Calculated properties

MnBe₅P₄ in I-4 was studied in r2SCAN+rVV10, where its average volume per atom equals 13.7 Å3/atom.
Within PBE against the same mixture, Mo₂GaC MAX phase (compare: mixture) is found to have a PBE decomposition energy E_d (compound minus competing-phase mixture) of 6 meV per atom.
La₂MnVO₆ in P2₁/c was studied in r2SCAN+U, where its net magnetization equals 0.00 μB per atom.
Within r2SCAN+U, orthorhombic perovskite sodium iron trifluoride is found to have a max. AM spin splitting of 0.01 eV, an average altermagnetic (AM) splitting of opposite-spin bands of 0.003 eV and an energy of the lowest non-altermagnetic order relative to the lowest altermagnetic order of 3.4 meV per magnetic atom.
Within r²SCAN, NaLaNiWO6 in P21 is found to have a highest magnetic moment on any atom of 1.64 μB, a volume magnetization μ_0M of 0.00 T and an energy of the lowest non-ferromagnetic order relative to the ferromagnetic state of -11 meV per magnetic atom.
Na3WCl6 in P-31c was studied in r²SCAN, where its mass density equals 3.11 g/cm^3, its energy above the convex hull of competing phases equals 50 meV per atom and its cohesive energy equals 3.52 eV atom⁻¹.
LiAlPo₂ in I-42d was studied in HSEsol, where its formation enthalpy equals -0.59 eV atom⁻¹.
Within r²SCAN, Na2RuNbO6 in Fm-3m is found to have a mass density of 4.76 g/cm^3, a cohesive energy of 5.24 eV atom⁻¹ and a total DOS at the Fermi energy of 0.081 per eV per atom.
MgMn₄S₈ in R-3m was studied in r²SCAN (remark: the magnetic order is undecided), where its net magnetization equals 0.33 μB per atom.
Within GGA-PBE, calcite-type VBO3 in R-3c is found to have a mass density of 4.01 g/cm^3, a cohesive energy of 6.50 eV atom⁻¹ and a total DOS at the Fermi energy of 0.40 per eV per atom.
TlAg₅Se₃ in P4/nbm was studied in GGA-PBE, where its mass density equals 8.02 g/cm^3, its energy above the convex hull of competing phases equals 13 meV per atom, its cohesive energy equals 2.63 eV atom⁻¹ and its total DOS at the Fermi energy equals 0.12 per eV per atom.
Within r²SCAN, CuCd2O3 in Immm is found to have a net magnetization of 0.00 μB per atom.